Calculated properties

Q: What does r²SCAN on r²SCAN+rVV10 geometries give for one Ar atom in amorphous Al3O3N (at one cell's bottleneck, in a ring of 5 Al, 1 N and 4 O atoms, centred 1.76 Å from the nearest atom of the undisturbed glass, closest contact Ar to O 2.42 Å) (remark: not checked against measurements; a learned potential made the glass; bonds of the glass change)?
A: The permeation energy barrier ΔE_perm (top of the easiest pathway through the glass, with the free gas as zero) is 5.29 eV and the migration energy Em (deepest site to the peak of the lowest-barrier path across the glass) is 3.45 eV.